1. Tm2SiI2 (R-3m): PBEsol with Hubbard-I f levels theoretical energy gap within Hubbard-I (either gapless or with a 4f level as a gap edge) 0.0 eV
2. CeNiBC (P4/nmm): PBEsol with Hubbard-I f levels theoretical energy gap within Hubbard-I (either gapless or with a 4f level as a gap edge) 0.0 eV
3. Gd5Pd2Bi (I4/mcm): PBEsol with Hubbard-I f levels theoretical energy gap within Hubbard-I (either gapless or with a 4f level as a gap edge) 0.0 eV
4. NdThP3Se (P21/m): PBEsol with Hubbard-I f levels theoretical energy gap within Hubbard-I (either gapless or with a 4f level as a gap edge) 0.0 eV